DFT results

Al2CaO4 (No. 11)
functional: DD-PBE0
computed largest eigenvalue gap in the neighborhood of the Fermi level: 8.413 eV
computed highest occupied to lowest unoccupied eigenvalue gap: 8.413 eV

ZnPbSe2 (No. 186)
functional: rev-vdW-DF2
computed largest eigenvalue gap in the neighborhood of the Fermi level: 0.581 eV
computed highest occupied to lowest unoccupied eigenvalue gap: 0.581 eV

chalcopyrite AlAgTe2, point defect Pt_Ag, 1-in-8 replacement
functional: HISS
remark: doubtful
computed largest eigenvalue gap in the neighborhood of the Fermi level: 1.386 eV
lab value: undoped AlAgTe2 (chalcopyrite, I-42d): band gap = 2.27 eV (direct)

langasite Ba3Fe3Si2NbO14, point defect Ga_Si, 1-in-4 replacement
functional: HISS
remark: not the ground state
computed largest eigenvalue gap in the neighborhood of the Fermi level: 3.604 eV
computed highest occupied to lowest unoccupied eigenvalue gap: 0.170 eV
net spin magnetisation per cell: 29 μ_B
maximum spin magnetic moment on a single atom: 4.062 μ_B

MnAuO3 (P21/m), neutral O vacancy (next to 1 Au and 2 Mn), 30-atom cell
functional: DFT-HSE06
remark: not the ground state
computed largest eigenvalue gap in the neighborhood of the Fermi level: 1.414 eV
computed highest occupied to lowest unoccupied eigenvalue gap: 1.414 eV
net spin magnetisation per cell: 24 μ_B
maximum spin magnetic moment on a single atom: 3.522 μ_B

Zn2Cu2Ca3P4 (No. 164), point defect Zn_Ca^× (next to 6 Cu and 6 P), 33 atoms per supercell
functional: DFT-HSE06
remark: doubtful
computed largest eigenvalue gap in the neighborhood of the Fermi level: 0.357 eV

ZnSiN2 (R3m), neutral Zn interstitial, 28-atom cell
functional: DD-RSH-CAM
computed largest eigenvalue gap in the neighborhood of the Fermi level: 2.962 eV
computed highest occupied to lowest unoccupied eigenvalue gap: 2.962 eV

In2Ga2Al3N7 (R3m)
functional: r2SCAN0+SOC
computed largest eigenvalue gap in the neighborhood of the Fermi level: 3.008 eV
computed highest occupied to lowest unoccupied eigenvalue gap: 3.008 eV

Al2GaInO6 (No. 160), point defect Ge_Ga, 1-in-4 replacement
functional: PBEsol+D3
computed largest eigenvalue gap in the neighborhood of the Fermi level: 1.937 eV
computed highest occupied to lowest unoccupied eigenvalue gap: 0.000 eV

Ge6SSeTe4 (No. 156)
functional: DFT-HSE06
computed largest eigenvalue gap in the neighborhood of the Fermi level: 0.626 eV
computed highest occupied to lowest unoccupied eigenvalue gap: 0.626 eV

Cd3HgSe3Te (P3m1), neutral Cd interstitial, 32-atom cell
functional: B3LYP
computed largest eigenvalue gap in the neighborhood of the Fermi level: 0.768 eV
computed highest occupied to lowest unoccupied eigenvalue gap: 0.768 eV

La2Sr2O5 (No. 64)
functional: DFT-PBEsol
computed largest eigenvalue gap in the neighborhood of the Fermi level: 3.397 eV
computed highest occupied to lowest unoccupied eigenvalue gap: 3.397 eV

CrS2 (No. 160), point defect P_S (site 1 of 2), 1-in-32 replacement
functional: HSE06+D3(BJ)
computed largest eigenvalue gap in the neighborhood of the Fermi level: 0.696 eV
computed highest occupied to lowest unoccupied eigenvalue gap: 0.000 eV

CsMg3CdAs3 (Pmm2), neutral Cs vacancy, 32-atom cell
functional: DFT-HSE06
computed largest eigenvalue gap in the neighborhood of the Fermi level: 1.787 eV
computed highest occupied to lowest unoccupied eigenvalue gap: 0.000 eV

CuAg2AsO4 (No. 1), point defect Cl_O (site 3 of 4), 1-in-16 replacement
functional: r2SCAN+rVV10
computed largest eigenvalue gap in the neighborhood of the Fermi level: 0.584 eV
computed highest occupied to lowest unoccupied eigenvalue gap: 0.069 eV

MnAgLi2Cl6 (No. 1)
functional: DFT-HSE06
computed largest eigenvalue gap in the neighborhood of the Fermi level: 1.932 eV
maximum spin magnetic moment on a single atom: 3.863 μ_B
computed highest occupied to lowest unoccupied eigenvalue gap: 0.757 eV